When YInOS2 (P4/nmm) is calculated with r²SCAN, the enthalpy of formation is -2.11 eV atom⁻¹.
We ran HSE on MgZn5Se2Te4 (P3m1) and found that its calculated E_gap is 1.66 eV.
When V6WMo (P4/mmm) is calculated with SevenNet-l3i5 (machine-learned potential), the enthalpy of formation is -0.07 eV atom⁻¹.
When Mg6SSeTe4 (P3m1) (+3.38% shear strain between [0001] and [11-20]) is calculated with GGA-PBEsol, the harmonic average of the effective mass of holes over crystal directions is 0.550 m_e, the strain-induced change in total energy is 1.116 meV atom⁻¹ and the tangential stress is 0.349 GPa.
We ran PBEsol+DMFT on MnSn2 (I4/mmm) (remark: not the ground state) and found that its largest long-lived d-shell local moment in the paramagnetic state is 3.243 μ_B and its maximum instantaneous local moment of a d shell is 3.435 μ_B.
We ran WC on Cu3P (Pm-3m) and found that its harmonic average of the effective mass of holes over crystal directions is 0.693 m_e.
When NiAgCu2 (P2/m) (+2% biaxial strain in the (100) plane) is calculated with HSE, the calculated E_gap is 0.00 eV.
We ran GGA-PBEsol on Fe7Ir (P4/mmm) and found that its vt (polycrystal) is 3.064 km s⁻¹ and its ΘD (elastic) is 450.5 K.